{"compound": "Y2Ir4CuP3", "space_group": "No. 115", "system": "V_{Y}^0, relative to the pure elements, supercell of 40 atoms", "method": "HSE06", "remark": "doubtful: it includes the strain energy of another functional's geometry", "formation enthalpy [eV]": 4.75}
{"compound": "MoPd5", "space_group": "No. 65", "system": "Pd_{Mo}^0, 36-atom cell, Mo-rich growth conditions", "method": "PBEsol", "formation enthalpy [eV]": 0.04}
{"compound": "Cu3AsSe4", "space_group": "No. 31", "system": "V_{Cu}^0 (site 1 of 2), relative to the pure elements, supercell of 32 atoms", "method": "LDA", "remark": "doubtful: it includes the strain energy of another functional's geometry", "formation enthalpy [eV]": 0.62}
{"compound": "Al8NP7", "space_group": "No. 115", "system": "P_{N}^0, relative to the pure elements, supercell of 64 atoms", "method": "PBEsol", "formation enthalpy [eV]": 0.75}